compound; space group; case; method; remark; resistivity at 300 K [μΩ cm]; lab value
GeMg2Rh4Zr; No. 123; -; PBEsol; -; 15.3; -
CaMgNi2P2; No. 164; -; PBEsol; -; 21.9; -
Mo2N; Pnnm; -; r²SCAN; -; 37.3; -
Pd2B; C2/m; on the lattice of Ni2B; PBEsol; -; 4.4; -
Ru2PtAl3; P4/mmm; -; PBEsol; -; 9.1; -
CNVZr; No. 129; constrained to the VTiCN lattice; PBEsol; doubtful; 46.2; -
Al2SiTi; No. 139; constrained to the ZrAl2Si lattice; PBEsol; -; 42.9; -
Ti2Ni2Cu2InAl; P-4m2; -; r²SCAN; -; 35.4; -
GaMgPdY; No. 216; -; PBEsol; doubtful: two programs disagree under PBEsol; 31.5; -
Al2Mo3W3; No. 155; -; r²SCAN; -; 25.7; -
CuGeIn2Sr; No. 107; constrained to the SrAuIn2Ge lattice; PBEsol; -; 15.2; -
MgTaPt2; Pmm2; -; r²SCAN; -; 25.6; -
AgAl6Cu; No. 123; -; PBEsol; -; 6.7; -
MgPt6Ag; Fm-3m; -; r²SCAN; -; 12.2; -
InPt2Sr2; No. 71; -; r²SCAN; -; 28.0; -
AuIn3Ti4; No. 123; constrained to the Zr4AuIn3 lattice; r²SCAN; -; 59.5; -
CaScCu2Si2; P-3m1; on the lattice of CaScCu2Ga2; r²SCAN; -; 24.8; -
GeSiTa; No. 12; -; PBEsol; -; 10.4; GeSiTa (P6222): resistivity 60 μΩ cm (298 K)
hR24-tungsten triboride; -; -; r²SCAN; -; 15.0; -
VP (vanadium phosphide); No. 194; starting from the wurtzite structure; r²SCAN; doubtful: two programs disagree under PBEsol; 34.7; -
Mo4Nb2Ta; No. 160; -; r²SCAN; -; 6.3; -
GaRuZn2; No. 194; -; PBEsol; -; 31.1; -
Ag3Al2Ca; No. 65; -; PBEsol; -; 11.6; -
GeSr2Zn3; No. 166; -; PBEsol; -; 36.5; -
Ag2GePSr; No. 107; -; PBEsol; -; 14.7; -
InPtRhZn; No. 47; -; PBEsol; -; 7.1; -
Cu3Zn; No. 194; -; r²SCAN; -; 3.1; -
AlCu4GaScTi; No. 123; -; r²SCAN; -; 15.2; -
LaCuSi2; R-3m; -; r²SCAN; -; 34.1; -
Ir2PdSi2; No. 127; constrained to the Co2PdSi2 lattice; PBEsol; -; 9.9; -
Ag3Au2CuSn2; No. 38; constrained to the Ag3CuNi2Sn2 lattice; r²SCAN; -; 8.2; -
CuPdV2; No. 123; -; r²SCAN; -; 28.0; -